Calculated properties

Compound, Space group, Case, Method, Result
RbCs5As2, P3m1, -, DFT (PBEsol), density of states within about 0.2 eV of the Fermi level 0.467 states/eV per atom; shear modulus (Hill average) 3.29 GPa; Young's modulus (Hill average) 8.97 GPa; elastic constant C11 15.14 GPa; elastic constant C12 11.87 GPa; elastic constant C13 4.06 GPa
Pd7Au, "Fm-3m, No. 225", -, GFN1-xTB (tight binding), lowest optical phonon at the zone centre (negative if imaginary) 82.02 cm⁻¹
VCo5Ga6, "Immm, No. 71", +3% biaxial strain in the (010) plane, r2SCAN meta-GGA, density of states within about 0.4 eV of the Fermi level 0.477 states/eV per atom; spin polarisation near the Fermi level 10.13 %; largest spin moment on one atom 1.795 μB
Ga4Al3P3As4, Imm2, -, SevenNet-0 (machine-learned potential), formation energy -0.46 eV/atom